crystal, symmetry, theory, formation energy [eV/atom]
lanthanum lutetium oxide (LaLuO3), No. 12, MACE-MPA-0 (machine-learned potential), -3.63